Simulation summary

a-InGaZnO₄ at a low density of 5.24 g/cm³, In atom (neighbours O at 2.09, 2.12, 2.12, 2.29 and 2.34 Å; nearest metal Zn at 3.10 Å; 2.35 Å from the defect) at an O vacancy (charge +1; the missing O was bonded to 2 In, 1 Ga and 1 Zn; nearest metals Ga at 1.8 Å, Zn at 2.3 Å, In at 2.4 Å, In at 3.1 Å and Ga at 3.7 Å) by HSE06 on r²SCAN geometries (remark: not checked against measurements; a learned potential made the glass; this method's Ga and In couplings were 30 to 70% too small in two measured radicals; the isotropic part lacks core polarization; this form is never the stable one in HSE06) → a_iso(¹¹⁵In) 209 MHz, weakest principal hyperfine coupling to the indium-115 nucleus 203 MHz, principal ¹¹⁵In hyperfine coupling constant of intermediate magnitude 206 MHz, largest-magnitude principal value of the ¹¹⁵In hyperfine tensor 219 MHz
amorphous In-Ga-Zn oxide (In:Ga:Zn = 3:1:1), In atom (neighbours O at 2.11, 2.11, 2.18, 2.21 and 2.31 Å; nearest metal Zn at 3.07 Å; 1.97 Å from the defect) with the most spin in its sphere at an O vacancy (charge +1; the missing O was bonded to 3 In; nearest metals In at 2.0 Å, In at 2.1 Å, In at 2.3 Å, In at 3.3 Å and Ga at 3.6 Å) by HSE06 on r²SCAN geometries (remark: not checked against measurements; a learned potential made the glass; it may ionize in a larger cell; this method's Ga and In couplings were 30 to 70% too small in two measured radicals; the isotropic part lacks core polarization; this form is never the stable one in HSE06) → a_iso(¹¹⁵In) 1376 MHz, weakest principal hyperfine coupling to the indium-115 nucleus 1333 MHz, principal ¹¹⁵In hyperfine coupling constant of intermediate magnitude 1339 MHz, largest-magnitude principal value of the ¹¹⁵In hyperfine tensor 1456 MHz
a-In–Ga–Zn–O with cation ratio In:Ga:Zn = 5:1:6, In atom (neighbours O at 2.09, 2.15, 2.15, 2.16 and 2.24 Å; nearest metal Zn at 2.99 Å; 5.34 Å from the defect) at an O vacancy (charge +1; the missing O was bonded to 3 In and 1 Zn; nearest metals Zn at 1.8 Å, In at 2.3 Å, In at 2.5 Å, In at 2.8 Å and In at 2.9 Å) by DFT-r2SCAN (remark: not checked against measurements; a learned potential made the glass; it may ionize in a larger cell; this method's Ga and In couplings were 30 to 70% too small in two measured radicals; the isotropic part lacks core polarization; this form is never the stable one in HSE06) → a_iso(¹¹⁵In) 115 MHz, weakest principal hyperfine coupling to the indium-115 nucleus 112 MHz, principal ¹¹⁵In hyperfine coupling constant of intermediate magnitude 112 MHz, largest-magnitude principal value of the ¹¹⁵In hyperfine tensor 121 MHz
a-In–Ga–Zn–O with cation ratio In:Ga:Zn = 4:2:3, In atom (neighbours O at 2.10, 2.20, 2.21, 2.27, 2.31 and 2.54 Å; nearest metal Ga at 3.05 Å; 4.62 Å from the defect) at an O vacancy (charge +1; the missing O was bonded to 2 In and 2 Zn; nearest metals In at 2.0 Å, Zn at 2.2 Å, Zn at 2.6 Å, In at 3.2 Å and In at 3.5 Å) by DFT-r2SCAN (remark: not checked against measurements; a learned potential made the glass; it may ionize in a larger cell; this method's Ga and In couplings were 30 to 70% too small in two measured radicals; the isotropic part lacks core polarization; this form is never the stable one in HSE06) → a_iso(¹¹⁵In) 317 MHz, weakest principal hyperfine coupling to the indium-115 nucleus 316 MHz, principal ¹¹⁵In hyperfine coupling constant of intermediate magnitude 317 MHz, largest-magnitude principal value of the ¹¹⁵In hyperfine tensor 319 MHz
indium zinc oxide (amorphous, 2 In per 1 Zn), In atom (neighbours O at 2.07, 2.09, 2.18 and 2.26 Å; H at 2.33 Å; nearest metal Zn at 2.84 Å; 1.97 Å from the defect) at an O vacancy holding one H (charge 0; as H on metal; the missing O was bonded to 2 In and 1 Zn; nearest metals In at 2.0 Å, In at 2.0 Å, Zn at 3.0 Å, Zn at 3.3 Å and In at 3.7 Å) by LAK on r²SCAN geometries (remark: not checked against measurements; a learned potential made the glass; it may ionize in a larger cell; the isotropic part lacks core polarization; this form is never the stable one in HSE06) → a_iso(¹¹⁵In) 278 MHz, weakest principal hyperfine coupling to the indium-115 nucleus 262 MHz, principal ¹¹⁵In hyperfine coupling constant of intermediate magnitude 263 MHz, largest-magnitude principal value of the ¹¹⁵In hyperfine tensor 310 MHz
a-In–Ga–Zn–O with cation ratio In:Ga:Zn = 1:4:1, In atom (neighbours O at 2.07, 2.08, 2.12, 2.20 and 2.31 Å; nearest metal Zn at 2.89 Å; 4.87 Å from the defect) at an O vacancy (charge +1; the missing O was bonded to 1 In and 2 Ga; nearest metals Ga at 1.7 Å, In at 2.2 Å, Ga at 2.7 Å, In at 3.4 Å and Ga at 3.4 Å) by LAK on r²SCAN geometries (remark: not checked against measurements; a learned potential made the glass; the isotropic part lacks core polarization; this form is never the stable one in HSE06) → a_iso(¹¹⁵In) 71.2 MHz, weakest principal hyperfine coupling to the indium-115 nucleus 70.4 MHz, principal ¹¹⁵In hyperfine coupling constant of intermediate magnitude 70.6 MHz, largest-magnitude principal value of the ¹¹⁵In hyperfine tensor 72.6 MHz
indium zinc oxide (amorphous, 1 In per 2 Zn), In atom (neighbours O at 2.11, 2.15, 2.17, 2.19 and 2.20 Å; H at 2.39 Å; nearest metal In at 3.28 Å; 2.39 Å from the defect) at interstitial H (charge 0; as H on metal; nearest metals Zn at 1.7 Å, In at 2.4 Å, Zn at 2.8 Å, In at 2.9 Å and Zn at 3.1 Å) by LAK on r²SCAN geometries (remark: a learned potential made the glass; the structure isn't a minimum in HSE06; the isotropic part lacks core polarization; this form is never the stable one in HSE06) → a_iso(¹¹⁵In) -93.0 MHz, weakest principal hyperfine coupling to the indium-115 nucleus -83.0 MHz, principal ¹¹⁵In hyperfine coupling constant of intermediate magnitude -98.0 MHz, largest-magnitude principal value of the ¹¹⁵In hyperfine tensor -98.0 MHz
amorphous In-Ga-Zn oxide (In:Ga:Zn = 1:1:2), In atom (neighbours O at 2.03, 2.05, 2.14, 2.16 and 2.62 Å; nearest metal Zn at 3.12 Å; 4.28 Å from the defect) at an O vacancy (charge +1; the missing O was bonded to 2 Ga and 1 Zn; nearest metals Ga at 1.9 Å, Zn at 2.6 Å, Ga at 2.9 Å, Zn at 3.1 Å and Zn at 3.2 Å) by LAK on r²SCAN geometries (remark: not checked against measurements; a learned potential made the glass; the isotropic part lacks core polarization; this form is never the stable one in HSE06) → a_iso(¹¹⁵In) 44.4 MHz, weakest principal hyperfine coupling to the indium-115 nucleus 42.4 MHz, principal ¹¹⁵In hyperfine coupling constant of intermediate magnitude 43.1 MHz, largest-magnitude principal value of the ¹¹⁵In hyperfine tensor 47.6 MHz
a-In–Ga–Zn–O with cation ratio In:Ga:Zn = 1:3:6, In atom (neighbours O at 2.07, 2.11, 2.20, 2.21, 2.26 and 2.32 Å; nearest metal Ga at 2.94 Å; 3.72 Å from the defect) at an O vacancy (charge +1; the missing O was bonded to 2 Ga and 1 Zn; nearest metals Ga at 1.5 Å, Ga at 1.6 Å, Zn at 3.0 Å, Zn at 3.1 Å and Zn at 3.5 Å) by LAK on r²SCAN geometries (remark: not checked against measurements; a learned potential made the glass; the isotropic part lacks core polarization; this form is never the stable one in HSE06) → a_iso(¹¹⁵In) 44.9 MHz, weakest principal hyperfine coupling to the indium-115 nucleus 43.2 MHz, principal ¹¹⁵In hyperfine coupling constant of intermediate magnitude 43.6 MHz, largest-magnitude principal value of the ¹¹⁵In hyperfine tensor 47.9 MHz
indium zinc oxide (amorphous, 1 In per 3 Zn), In atom (neighbours O at 2.10, 2.15, 2.15, 2.16 and 2.22 Å; nearest metal Zn at 2.99 Å; 4.89 Å from the defect) at an O vacancy (charge +1; the missing O was bonded to 1 In and 3 Zn; nearest metals Zn at 2.0 Å, Zn at 2.2 Å, In at 2.4 Å, Zn at 2.8 Å and Zn at 3.4 Å) by HSE06 on r²SCAN geometries (remark: not checked against measurements; a learned potential made the glass; it may ionize in a larger cell; this method's Ga and In couplings were 30 to 70% too small in two measured radicals; the isotropic part lacks core polarization; this form is never the stable one in HSE06) → a_iso(¹¹⁵In) 66.9 MHz, weakest principal hyperfine coupling to the indium-115 nucleus 66.5 MHz, principal ¹¹⁵In hyperfine coupling constant of intermediate magnitude 66.8 MHz, largest-magnitude principal value of the ¹¹⁵In hyperfine tensor 67.3 MHz
a-In–Ga–Zn–O with cation ratio In:Ga:Zn = 2:1:1, In atom (neighbours O at 2.06, 2.15, 2.18, 2.20 and 2.28 Å; nearest metal In at 3.32 Å; 4.73 Å from the defect) at an O vacancy (charge +1; the missing O was bonded to 2 In and 2 Zn; nearest metals Zn at 1.8 Å, Zn at 1.9 Å, In at 2.0 Å, In at 2.4 Å and Ga at 3.7 Å) by DFT-r2SCAN (remark: not checked against measurements; a learned potential made the glass; it may ionize in a larger cell; this method's Ga and In couplings were 30 to 70% too small in two measured radicals; the isotropic part lacks core polarization; this form is never the stable one in HSE06) → a_iso(¹¹⁵In) 191 MHz, weakest principal hyperfine coupling to the indium-115 nucleus 189 MHz, principal ¹¹⁵In hyperfine coupling constant of intermediate magnitude 189 MHz, largest-magnitude principal value of the ¹¹⁵In hyperfine tensor 195 MHz
amorphous In-Zn oxide (In:Zn = 1:1), In atom (neighbours O at 2.14, 2.22, 2.23, 2.24, 2.26 and 2.29 Å; nearest metal Zn at 2.91 Å; 4.82 Å from the defect) at an O vacancy (charge +1; the missing O was bonded to 1 In and 2 Zn; nearest metals Zn at 1.7 Å, Zn at 1.9 Å, In at 2.4 Å, In at 3.4 Å and Zn at 3.6 Å) by HSE06 on r²SCAN geometries (remark: not checked against measurements; a learned potential made the glass; it may ionize in a larger cell; this method's Ga and In couplings were 30 to 70% too small in two measured radicals; the isotropic part lacks core polarization; this form is never the stable one in HSE06) → a_iso(¹¹⁵In) 101 MHz, weakest principal hyperfine coupling to the indium-115 nucleus 100 MHz, principal ¹¹⁵In hyperfine coupling constant of intermediate magnitude 100 MHz, largest-magnitude principal value of the ¹¹⁵In hyperfine tensor 103 MHz
amorphous In-Ga-Zn oxide (In:Ga:Zn = 3:2:1), In atom (neighbours O at 2.12, 2.14, 2.15 and 2.19 Å; nearest metal Zn at 3.10 Å; 2.06 Å from the defect) with the most spin in its sphere at an O vacancy (charge +1; the missing O was bonded to 3 In; nearest metals In at 2.1 Å, In at 2.2 Å, In at 2.3 Å, Ga at 3.0 Å and Ga at 3.4 Å) by HSE06 on r²SCAN geometries (remark: not checked against measurements; a learned potential made the glass; it may ionize in a larger cell; this method's Ga and In couplings were 30 to 70% too small in two measured radicals; the isotropic part lacks core polarization; this form is never the stable one in HSE06) → a_iso(¹¹⁵In) 2658 MHz, weakest principal hyperfine coupling to the indium-115 nucleus 2587 MHz, principal ¹¹⁵In hyperfine coupling constant of intermediate magnitude 2589 MHz, largest-magnitude principal value of the ¹¹⁵In hyperfine tensor 2797 MHz
a-In–Ga–Zn–O with cation ratio In:Ga:Zn = 1:2:1, In atom (neighbours O at 2.00, 2.10, 2.16, 2.17 and 2.27 Å; nearest metal Zn at 3.10 Å; 4.78 Å from the defect) at an O vacancy holding one H (charge 0; as H on metal; the missing O was bonded to 1 In and 2 Ga; nearest metals Ga at 1.9 Å, Ga at 1.9 Å, Zn at 3.0 Å, Ga at 3.1 Å and Ga at 3.2 Å) by LAK on r²SCAN geometries (remark: not checked against measurements; a learned potential made the glass; the isotropic part lacks core polarization; this form is never the stable one in HSE06) → a_iso(¹¹⁵In) 246 MHz, weakest principal hyperfine coupling to the indium-115 nucleus 239 MHz, principal ¹¹⁵In hyperfine coupling constant of intermediate magnitude 239 MHz, largest-magnitude principal value of the ¹¹⁵In hyperfine tensor 261 MHz
a-In–Ga–Zn–O with cation ratio In:Ga:Zn = 2:1:2, In atom (neighbours O at 2.06, 2.11, 2.12, 2.14 and 2.18 Å; nearest metal Zn at 3.00 Å; 4.64 Å from the defect) at an O vacancy (charge +1; the missing O was bonded to 3 In and 1 Zn; nearest metals In at 2.0 Å, Zn at 2.1 Å, In at 2.2 Å, In at 2.6 Å and Zn at 3.6 Å) by DFT-r2SCAN (remark: not checked against measurements; a learned potential made the glass; this method's Ga and In couplings were 30 to 70% too small in two measured radicals; the isotropic part lacks core polarization; this form is never the stable one in HSE06) → a_iso(¹¹⁵In) 90.9 MHz, weakest principal hyperfine coupling to the indium-115 nucleus 86.4 MHz, principal ¹¹⁵In hyperfine coupling constant of intermediate magnitude 86.7 MHz, largest-magnitude principal value of the ¹¹⁵In hyperfine tensor 99.5 MHz
indium gallium oxide (amorphous, 1 In per 2 Ga), In atom (neighbours O at 2.02, 2.08, 2.15, 2.16 and 2.24 Å; nearest metal Ga at 3.35 Å; 3.83 Å from the defect) at an O vacancy (charge +1; the missing O was bonded to 1 In and 2 Ga; nearest metals Ga at 1.5 Å, Ga at 2.1 Å, In at 2.2 Å, Ga at 3.4 Å and Ga at 3.4 Å) by LAK on r²SCAN geometries (remark: not checked against measurements; a learned potential made the glass; the isotropic part lacks core polarization; this form is never the stable one in HSE06) → a_iso(¹¹⁵In) -15.6 MHz, weakest principal hyperfine coupling to the indium-115 nucleus -15.3 MHz, principal ¹¹⁵In hyperfine coupling constant of intermediate magnitude -15.6 MHz, largest-magnitude principal value of the ¹¹⁵In hyperfine tensor -15.9 MHz